First-principles data

YInI4 in C2/m by rVV10 -> hole eff. mass (directional harmonic avg.) 0.439 m_0, G_H 7.12 GPa, VRH-averaged elastic modulus E 18.30 GPa, Poisson's ratio (Voigt–Reuss–Hill average) 0.284
CaGeS2 in Pm, at the lattice parameters of CaGeSe2 by DFT-PBEsol -> computed minimum direct energy gap 0.974 eV
Rb4AuCl3 in Cmmm by DFT-r2SCAN -> E_f -1.7 eV per atom
CsRbAu2H6 in I-4m2 by DFT-PBEsol -> E_f -0.2 eV per atom
TiIrRuGe in I-4m2 by TASK -> DOS near E_F (about ±0.2 eV) 0.268 states/eV per atom, average Fermi velocity 6.690 10⁵ m/s
Zn3S2Te in I-4m2 by Stillinger-Weber (force field) (remark: without LO-TO splitting) -> ω_max(Γ) 442 cm^-1
half-Heusler MgAuSn by AM05+SOC -> E_f -0.5 eV per atom
Pd4Sn in Cmmm by DFT-HSE06 (remark: without LO-TO splitting) -> ω_max(Γ) 214 cm^-1
CdMg2OTe2 in C222 by DFT-HSE06 -> DOS near E_F (about ±0.2 eV) 0.021 states/eV per atom
Sr2CuZnO4 in P4/mmm by CHGNet 0.3.0 (machine-learned potential) -> cell volume per atom 16 Å³ per atom
ZrIrRhNi in Pmmm by DFT-HSE06 -> computed band-gap energy 0.0 eV
Hf3TiCN3 in P3m1 by TPSS (remark: doubtful: it includes the strain energy of another functional's geometry) -> E_f -1.5 eV per atom